Formula, Symmetry, System, Theory, Remark, Hole eff. mass (directional harmonic avg.) [m_e]
tetragonal La2YAl3O9, P4/mmm, "biaxial ε∥ = +1.5%, (001) plane", GGA-PBEsol, doubtful, 0.901
Be3CaO4, I-42m, -, GGA-PBE, doubtful, 3.833
monoclinic ordered InTe0.5Se0.5, Cm, "biaxial ε∥ = -2.4%, (001) plane", PBE+D3(BJ), doubtful, 0.186
tetragonal AgAlTe2 (silver aluminum telluride), I-42d, "biaxial ε∥ = +0.75%, (001) plane", DFT-LDA, -, 0.206
pyrochlore Lu2Ti2O7, Fd-3m, at 8 GPa, vdW-DF2, doubtful, 1.179
monoclinic Li4ZrCO6, C2, fixed Li4TiCO6 cell, r2SCAN meta-GGA, doubtful, 1.915
In6TeS5, -, "two-dimensional crystal, uniaxial strain of -0.75% parallel to the shortest primitive vector", GGA-PBEsol, doubtful, 3.654
Cu2GaAlO4, Pnnm, -1.5% biaxial strain in the (001) plane, GGA-PBEsol, doubtful, 4.643
orthorhombic PbSrHfSnO6, Pmmm, -, r2SCAN+rVV10, -, 0.622
CuPt-ordered InAlP2, R3m, -, GLLB-SC, -, 0.308
Hf2TiGeO8, Cm, -, GGA-PBEsol, doubtful, 5.071
rhombohedral LuYAl2O6, R32, under 3 GPa pressure, r2SCAN meta-GGA, -, 0.936